Calculated properties

NH2 adsorbed on the Ru(0001) surface with 2.5 preadsorbed acetylacetonate ligands per nm² (1.59 nm² cell, acac: acetylacetonate) was studied in rev-vdW-DF2, where its shortest adsorbate-to-substrate N–Ru bond distance equals 2.12 Å and its length of the N–H bond in the adsorbed state equals 1.03 Å.